Calculated properties

Compound; Symmetry; Method; Result
CsRbLiGaAs₂; Cmce; HSE06+D3; calculated electronic band gap 1.53 eV
Ti₁₂Co₁₄Al₃₃; R3m; r²SCAN; "largest site-resolved magnetic moment 1.89 Bohr magnetons; magnetisation μ0M 0.00 T; magnitude of the spin polarization at the Fermi level 0.00 %; E(lowest non-FM order) − E(FM) -9 meV per magnetic atom"
YIrSi; P213; r²SCAN; enthalpy of formation -1.08 eV per atom
BaLa₃SbTe₃; P4/mmm; r²SCAN; volume per atom 36.6 A^3/atom